| crystal | space group | theory | formation energy [eV/atom] |
|---|---|---|---|
| orthorhombic Y$_3$Ga$_5$ | Cmcm | DFT-PBE | -0.67 |
| Ba2GaTaO6 | R-3m | DFT-r2SCAN | -2.99 |